A Si vacancy defect adjacent to Sn substituting for Ge in zinc-blende SiGe (#216) (an ordered alloy, charge +1, spin 1/2, about Cs symmetry, nucleus: Ge with 3 Si at 2.40 to 2.43 Å, with the most spin) was studied in DD-PBE0 on HSE06 geometries (remark: sensitive to the k-mesh; the isotropic part lacks core polarization), where its isotropic hyperfine coupling A$_{iso}$ of the ⁷³Ge nucleus equals -97.9 MHz and its anisotropic ⁷³Ge hyperfine coupling constant b (A∥ = a + 2b) equals -12.0 MHz.
Mn dissolved in Si2 Ti1 (#63) (rich limits set by the pure elements or spontaneous vacancies, ignoring other compounds) was studied in optB86b-vdW on r2SCAN geometries (remark: the same calculation in r2SCAN missed its lab check; this route is in doubt), where its equilibrium activation energy for diffusion by the Ti vacancy mechanism, relative to its most stable site (Ti-rich limit) equals 9.26 eV and its equilibrium activation energy Q for diffusion via Ti vacancies in the Si-rich limit, measured from its lowest-energy site equals 5.32 eV.
Within harmonic transition-state theory on rev-vdW-DF2, the reaction Hf(CH3O)(MeCp)2N* + H* → Hf(MeCp)2N* + CH3OH* on Hf/N-terminated HfN(100) (remark: this method missed its lab check on barriers; an adsorbate's ring lies on the surface, and has nearly left its metal; a much lower path may exist) is found to have a log10 of the reverse rate constant in s⁻¹ at 300 °C, per site at unit coverages of 1.6.
Within binary-encounter-Bethe (BEB) theory on G0W0 levels//ωB97X-D3(BJ), gaseous In(NEtMe)2 (name: bis(ethylmethylamido)indium) (remark: not checked against measurements) is found to have a total electron-impact ionization cross section at 50 eV of 27.3 Å², a total electron-impact ionization cross section at 70 eV of 28.7 Å², a total electron-impact ionization cross section at 100 eV of 27.8 Å², a total electron-impact ionization cross section at 200 eV of 22.1 Å², a total electron-impact ionization cross section at 500 eV of 13.0 Å² and a total electron-impact ionization cross section at 1000 eV of 7.94 Å².
Within HSE06 hybrid DFT, Al on B's site next to Be on B's site in h-BN (P63/mmc) (at the measured lattice, charge 0, spin 1/2, about C1 symmetry, nucleus: N with 1 B at 1.41 Å, 1 Be at 1.59 Å and 1 Al at 1.79 Å, with the most spin) is found to have a PAW-sphere p spin population of the atom of 0.477 electrons.
Within RPBE//r2SCAN+rVV10, a neutral Sb atom on N's site in clean (10$\bar{1}$0) face of InN (1.61 nm² cell) (remark: r2SCAN+rVV10 missed its lab check; includes a rearrangement of the surface) is found to have a ΔE$_{seg}$(L6→L3), negative for favourable segregation of -0.75 eV.
Within rev-vdW-DF2, H in a subsurface interstitial site of stepped Rh(211) (the most weakly bound atom of an adsorbed layer of 15.5 H atoms/nm² (11 per cell), with the others left on the surface, most stable site 2.15 to 4.3 Å deep) is found to have a perpendicular height of hydrogen measured from the outermost atoms of the clean surface of -3.73 angstrom, a distance from the hydrogen atom to its nearest rhodium neighbor of 1.92 angstrom, a distance from H to its nearest H neighbor in the adlayer of 4.54 angstrom and a net Bader charge of H of -0.06 e.
Within harmonic transition-state theory on rev-vdW-DF2, bond cleavage in WO$_{2}$Cl$_{2}$* forming WOCl$_{2}$* + O* on Si-terminated tetragonal WSi$_{2}$(112) after preadsorption of 12.1 O atoms nm⁻² (1.24 nm² cell) (remark: this method missed its lab check on clean surfaces' barriers; the barrier may be far too high, as the path may not begin at the reactant's lowest pose; the surface itself rearranges; the layer rearranges into a higher form than its reference, and a lower one may exist; may include a further rebuilding of the surface; only an estimate, as no saddle converged; may be too fast, as any rise to the separated fragments isn't counted) is found to have a log10 γ (reaction probability per gas-phase collision with the surface, no blocking by the layer, 300 °C) of -0.5.
Within rev-vdW-DF2, MeCp-precovered Ir(211) (1.6 ligands/nm²) with adsorbed NH$_{2}$ (1.82 nm² cell) is found to have a shortest adsorbate-to-substrate N–Ir bond distance of 2.09 angstrom and a N–H bond length in the adsorbate of 1.02 angstrom.
Au on Si's site next to interstitial vanadium (V, which isn't a vacancy) in diamond cubic Si (Fd-3m) (net spin 2 μB at charge 0 and 3 μB at charge -1) was studied in HISS + one-dimensional multiphonon theory with HSE06 coupling (remark: other routes probably dominate; such values missed their lab check badly, and real capture can be far faster), where its electron capture cross section by direct multiphonon emission at 300 K for the defect in charge state 0 equals 1.1e-19 cm².
interstitial H beneath the TiN(100) surface (the most weakly bound atom of an adsorbed layer of 9.8 H atoms/nm² (7 per cell), with the others left on the surface, most stable site up to 2.15 Å deep) was studied in RPBE on rescaled rev-vdW-DF2 geometries (remark: the same calculation in rev-vdW-DF2 missed its lab check on pure metals; metastable, as a structure with two adatoms bonded lies lower; reference state: metastable, as a structure with two adatoms bonded lies lower), where its relative energy vs. surface H equals 0.72 eV.
Within PBEsol on HSE06 geometries, W substituting for Hf adjacent to La substituting for Hf in Hf1 O4 Zr1 (#7) (polar orthorhombic phase, Hf and Zr in alternate (001) planes, charge -1, spin 1, about C1 symmetry, nucleus: W with 7 O at 2.02 to 2.19 Å, part of the defect and with the most spin) (remark: transition-metal guests' couplings missed their lab check; the orbital term is left out, and may be large; the isotropic part lacks core polarization) is found to have a b(¹⁸³W) (hyperfine tensor with A∥ = a + 2b) of 7.90 MHz.
Interstitial Hf in cubic BAs (#216) (in the lowest form on its migration path) was studied in r2SCAN meta-GGA (remark: not checked against measurements), where its min eig(P$_{ij}$), elastic dipole tensor, q = +2, E$_{F}$ − E$_{VBM}$ = 0 (positive for expansion) equals 21.3 eV, its intermediate principal component of the defect elastic dipole in charge state +2, Fermi energy at the valence-band maximum, positive for a defect that expands the host equals 26.1 eV and its largest principal value of the elastic dipole tensor in charge state +2 with the Fermi level at the VBM (positive for lattice expansion) equals 26.1 eV.
Nb substituting for Zr adjacent to F substituting for O in monoclinic ZrO$_{2}$ (charge +1, spin 1/2, on the O site with 3 Zr at a mean 2.09 Å, about C1 symmetry, nucleus: O with 1 Nb at 2.14 Å and 3 Zr at 2.16 to 2.28 Å, 2.14 Å from the atom with the most spin) was studied in HSE06 hybrid DFT, where its isotropic ¹⁷O HFCC equals 0.00 MHz, its uniaxial hyperfine constant b of the oxygen-17 nucleus (A∥ = a + 2b) equals -4.37 MHz, its oxygen-17 quadrupole coupling constant (QCC) equals -0.96 MHz, its asymmetry parameter η equals 0.24, its net unpaired spin inside the atomic Voronoi polyhedron equals 0.032 electrons and its PAW-sphere p spin population of the atom equals 0.009 electrons.
Within HSE06 on r2SCAN+rVV10 geometries, polar orthorhombic (Pca21) ZrO2 with Ge on 3.12% of the cation sites and Sn on 3.12% of the cation sites (stress-free, one quasi-random Zr30GeSnO64 cell, uniform polarization reversal with oxygen crossing the cation planes, through Pbcm) is found to have a calculated band gap (at the transition state) of 5.21 eV.
Zn on Ga's site next to a vacancy of Ga in wurtzite GaN (P63mc) (net spin 0 μB at charge 0 and 1 μB at charge -1, in a metastable form at charge -1) was studied in DD-r2SCAN (remark: the same atoms are lower as another defect; such values missed their lab check), where its PL band width W(0 K) for hole capture by the -1 state equals 0.49 eV.
an antiparallel bilayer of CdI$_{2}$-type ZnBr$_{2}$ on GaSe in AbbA BaC stacking (sites lettered from the bottom, anions in capitals, strained to a common lattice) was studied in r2SCAN+rVV10 (remark: not checked against measurements), where its d$_{int}$ (distance between the layers' facing atomic planes) equals 3.324 angstrom, its change in electrostatic potential from the bottom vacuum to the top vacuum equals 70.1 mV, its LB mode frequency (rigid-layer approximation) equals 26.4 cm-1 and its electron transfer from the bottom layer to the top layer equals -1.71 ×10¹² cm⁻².
the aqueous oxidation of the Ge-Ge bond of GeH3-GeH3 (a cluster model of germanium) by H2SO5 (3 further explicit waters, etchant at 1 mol/L, its parts already together, one-step oxidation) was studied in r2SCAN-D4/SMD//B3LYP-D4 (remark: this method missed its lab check; B3LYP-D4 and ωB97M-V disagree, so the saddle may be misplaced; ωB97M-V's barriers for Ge and SiGe are far above those from measured etch rates), where its Gibbs energy of activation at 25 °C taken as the largest increase from the reactants or any preceding minimum equals 89.5 kJ mol⁻¹ and its log10 of the per-bond transition state theory rate in s⁻¹ at 25 °C with 1 M preformed etchant complex equals -2.9.
Vacancy-assisted Cr migration in N1 Ta2 (#162) (on Ta's site, paired with a vacancy of Ta) was studied in PBEsol on r2SCAN geometries (remark: not checked against measurements; activation energies built on it missed their lab check), where its E$_{m}$ in the (001) plane equals 3.17 eV, its upper-bound activation energy for migration in three dimensions equals 3.76 eV and its highest saddle-point energy for solute jumps, relative to the most stable solute–vacancy pair equals 3.17 eV.
An O atom (bonded to 4 Zn; 2.88 Å from the defect) at an O vacancy (charge 0; the missing O was bonded to 1 Ga and 3 Zn; nearest metals Zn at 1.4 Å, Zn at 1.8 Å, Zn at 1.8 Å, Ga at 3.2 Å and Zn at 3.2 Å) in amorphous Ga-Zn oxide (Ga:Zn = 1:2) was studied in r2SCAN meta-GGA (remark: not checked against measurements; a learned potential made the glass; includes a lasting rearrangement of the glass; with the core hole its sign may differ), where its initial-state oxygen 1s core-electron binding energy minus its mean value in the film without defects equals -0.65 eV and its initial-state ΔBE(O 1s) vs. the same atom without the defect equals -0.31 eV.
IrF$_{6}$ adsorbed on Si-terminated IrSi(011) (b < a < c) precovered with 7.6 Si nm⁻² (1.57 nm² cell) was studied in rev-vdW-DF2 (remark: the surface itself rearranges; an adsorbed state may be short-lived; it may split as it lands), where its net Bader charge of the adsorbate equals -2.46 e, its Δφ on adsorption equals 0.88 eV and its largest harmonic frequency of the adsorbed species equals 636 cm-1.
Within DFT (PBEsol), O2 Ti1 (#136) (rutile-type structure, in tension along [110], other stresses relaxed) (remark: the same calculation in r2SCAN missed its lab check; in r2SCAN an instability sets in before the peak) is found to have a theoretical tensile strength, taken at the first true-stress peak of 28.9 GPa.
A Ga atom (bonded to 5 O; to 4 O without the defect; 2.49 Å from the defect) at interstitial H (charge -1; as a hydroxyl; nearest metals Ga at 2.5 Å, Zn at 2.6 Å, Ga at 2.7 Å, Zn at 2.7 Å and Zn at 2.9 Å) in amorphous Ga-Zn oxide (Ga:Zn = 2:1) was studied in HSE06 on r2SCAN geometries (remark: such values missed their lab check; a learned potential made the glass; metals trap two of the electrons; includes a lasting rearrangement of the glass), where its nuclear quadrupole coupling constant C_Q of ⁷¹Ga equals -17.5 MHz.
Within DFT (PBEsol), the band of the Si-O stretch of OH bonded to Hf and Si (one mode per cell) at the reacting site after the step O-HfI3* + H → O-HfI2* + HI (earlier: HfI4 binds at O-H and loses I as HI) on α-cristobalite SiO$_{2}$(101) with a single-silanol density of 4.9 nm⁻² (1.6 nm² cell) (remark: the product may have lower forms) is found to have a d$_{avg}$ of the bonds involved in the stretching mode of 1.694 angstrom.